First-principles data

Compound & System & Theory & Remark & Result \\
\hline
H_i in a-In-Ga-Mg-O (In:Ga:Mg = 1:1:1) & mean over sites, Fermi level at the conduction band minimum, against ½H2 & DD-PBE0 & a learned potential made the glass; not checked against measurements & formation energy in charge state +1 0.21 eV; formation energy E_f of the -1 charge state (-1 state restricted to the hydride) 0.30 eV \\
CH* on N-precovered Ir(111), 5.8 N nm⁻² & 1.03 nm² surface supercell & optB88-vdW//rev-vdW-DF2 & the same calculation in rev-vdW-DF2 missed its lab check on clean surfaces & formation energy ΔEf with respect to gaseous CH4 and H2 1.21 eV; change in adsorption energy relative to the clean surface (positive = weaker binding) 0.73 eV \\
Hf(cyclo[CCHCHCHCH])(CH3)2Cp adsorbed on Hf/N-terminated HfN(100) & - & RPBE//rev-vdW-DF2 & the same calculation in rev-vdW-DF2 missed its lab check & formation energy referenced to solid Hf and gas-phase CH4 and H2 12.64 eV \\
interstitial H near the interface of HfO2/SiO2 on Si(110) & 0.6 Å into the Si from interface 1, the upper (110) face of Si against SiO2, bonded to 1 Si at charge +1, bonded to 1 Si at charge -1, Fermi level at the VBM of Si, against H2 molecules & DFT-HSE06 & one site in one model; its depth differs with its charge; not checked against measurements & defect formation energy in charge state -1 2.10 eV \\
Al(N(CH3)2)(dmap) adsorbed on Al-terminated NiAl(100) & dmap: 1-dimethylamino-2-propoxide & optB88-vdW//rev-vdW-DF2 & the same calculation in rev-vdW-DF2 missed its lab check & formation energy with Al(s), CH4(g), H2O(g), NH3(g) and H2(g) as reference species 1.72 eV \\
near-interface oxygen interstitial in SiO2/4H-SiC(11-20) & 1.4 Å into the 4H-SiC from interface 1, bonded to 2 Si at charge +2, bonded to 3 Si at charge -2, Fermi level at the VBM of 4H-SiC, against O2 molecules & DFT-r2SCAN & one site in one model; includes a wider rearrangement of the stack; its rebonding leaves an atom further out short of a bond; the defect moves or rebonds away from this site; not checked against measurements & defect formation energy in charge state +2 -1.47 eV; defect formation energy in charge state +1 -1.80 eV \\
H interstitial close to the Si(001)/SiO2 interface & 0.5 Å into the Si from interface 1, bonded to 1 O at charge +1, bonded to 1 Si at charge -1, Fermi level at the VBM of Si, against H2 molecules & DFT-r2SCAN & one site in one model; its depth differs with its charge; not checked against measurements & defect formation energy in charge state +1 0.92 eV; defect formation energy in charge state -1 1.93 eV \\
oxygen interstitial defect in a-In-Ga-O, In/Ga = 2/1 & at a site where it rests at charge 0 as a peroxide ion, with O bonded to Ga at 2.14 Å, In at 2.24 Å, In at 2.44 Å, and O bonded to Ga at 2.05 Å, In at 2.23 Å, In at 2.40 Å, In at 2.63 Å, Fermi level at the conduction band minimum, against ½O2 & DFT-HSE06 & a learned potential made the glass; not checked against measurements, and a related check on crystals missed; one site in one model & formation energy in charge state -2 -1.32 eV \\
CH2C(C)CH2 adsorbed on Al-terminated D023-ZrAl3(110) & - & RPBE//rev-vdW-DF2 & the same calculation in rev-vdW-DF2 missed its lab check & formation energy ΔEf with respect to gaseous CH4 and H2 5.33 eV \\
Al(N(CH3)2)3I adsorbed on Al/Cu-terminated η2-CuAl(001) (axes b < c < a) & - & optB88-vdW//rev-vdW-DF2 & the same calculation in rev-vdW-DF2 missed its lab check & formation energy with Al(s), CH4(g), NH3(g), HI(g) and H2(g) as reference species -0.48 eV \\
CCHCHCHCC adsorbed on Si-terminated tetragonal WSi2(112) precovered with 14.5 Si per nm² & 1.24 nm² cell & r2SCAN+rVV10//rev-vdW-DF2 & the same calculation in rev-vdW-DF2 missed its lab check on clean surfaces; the surface itself rearranges; the layer rearranges into a higher form than its reference, and a lower one may exist; the search may have missed a lower arrangement of the layer & formation energy ΔEf with respect to gaseous CH4 and H2 8.70 eV \\
CH2 adsorbed on Ru(0001) precovered with 2.9 PF3 per nm² & 1.02 nm² cell & r2SCAN+rVV10//rev-vdW-DF2 & the same calculation in rev-vdW-DF2 missed its lab check on clean surfaces & formation energy ΔEf with respect to gaseous CH4 and H2 0.42 eV; change in adsorption energy relative to the clean surface (positive = weaker binding) 0.05 eV \\
V_Ga near the interface of SiO2 with the (1-100) face of GaN & 0.6 Å into the GaN from interface 2, at a site bonded to 3 N + 1 O, Fermi level at the VBM of GaN, against α-Ga & DFT-HSE06 & one site in one model; a nearby site is lower; a lower state of another sort isn't counted; not converged with the cell's size; a hybrid's energy for a metal is a doubtful reference; not checked against measurements & defect formation energy in charge state -2 11.84 eV \\
PF2O adsorbate on Rh(100) & - & optB88-vdW//rev-vdW-DF2 & the same calculation in rev-vdW-DF2 missed its lab check & formation energy with H2O(g), PH3(g), HF(g) and H2(g) as reference species -3.30 eV \\
interstitial oxygen near the interface between amorphous Al2O3 and monolayer MoS2 & 2.1 Å into the amorphous Al2O3 from interface 1, bonded to 1 Al + 1 O at charge +2, bonded to 2 Al + 1 H at charge -2, Fermi level at the VBM of monolayer MoS2, against O2 molecules & HSE06+D3(BJ) & one site in one model; its depth differs with its charge; not checked against measurements & defect formation energy in charge state +1 1.28 eV \\
interstitial oxygen near the interface between amorphous SiO2 and the underlying amorphous InGaZnO4 & 6.2 Å into the amorphous SiO2 from interface 2, bonded to 1 O + 1 Si at charge 0, Fermi level at the VBM of amorphous InGaZnO4, against O2 molecules & HISS & one site in one model; not checked against measurements & defect formation energy in charge state 0 1.61 eV \\